Calculated properties

PBEsol run on N diffusion along the Σ5 (210)[001] symmetric tilt grain boundary in fcc Rh (remark: the same calculation in r2SCAN missed its lab check) finished: E(substitutional N) − E(most stable N state there) = 0.61 eV, interstitial N energy relative to the most stable N site there = 0.00 eV